Simulation summary

Compound	Symmetry	Case	Theory	Remark	Result
MoMnAs2	Pmn21, #31	spins parallel	HSE06 hybrid DFT	-	magnetic moment 0.8 μB/atom
GaNiIrMg	F-43m, #216	-	GGA-PBEsol	-	volume 13 Å³/atom
PtCo4Ti	F-43m, #216	-	r2SCAN meta-GGA	doubtful	volume 12 Å³/atom
NbGd3O7	C2221, #20	+4.5% shear strain between [010] and [100]	GGA-PBEsol	-	largest spin moment on one atom 6.779 μB; energy relative to the unstrained cell 5.814 meV/atom; shear stress 3.034 GPa